Simulation summary

According to r2SCAN, the neutral platinum vacancy in damiaoite (PtIn2) (Pt-rich limit) has a formation energy before geometry optimization of 2.21 eV and a net magnetic moment change Δμ of 0.0 Bohr magnetons.
At the r2SCAN level, the TaNi3Pt4 (101) surface (No. 139) (terminated by half a layer of Ni over Pt, Ni, Pt and Ta) shows a work function of 4.91 eV.
According to r2SCAN+rVV10, the MgGa2SnAs4 (001) surface (No. 121) (terminated by half a layer of Ga over 2 As) has a half the trace of the surface stress tensor (tensile positive) of -0.1 N/m.
At the r2SCAN level, the SrLa2Ta2N6 (103) surface (No. 139) (terminated by N over La and N) shows a surface formation energy of 1.18 J/m^2.
At the HSE06 level, Cl on O's site in α-V2O5 (Pmmn) (site 4e at 0.25 0.1 0.49) (remark: further charges may be stable) shows a trap level Et − Ev (+/0) of 2.17 eV and a trap depth Ec − Et (+/0) of 1.09 eV.
According to DD-RSH-CAM, interstitial hydrogen in Ba3Si2As4 (No. 15) has a trap level Et − Ev (+/-) of 0.96 eV and a trap depth Ec − Et (+/-) of 0.47 eV.
At the HSE06 level, the LiSr4Si4N8F (110) surface (No. 104) (terminated by half a layer of N over Si, from the bulk band edges) shows an electron affinity (EA) of 1.10 eV.
According to r2SCAN+rVV10, the (11-1) surface of AgAlTeSe (Cc) (ending in Se over Al, from the bulk band edges) has a VBM depth below vacuum of 5.65 eV.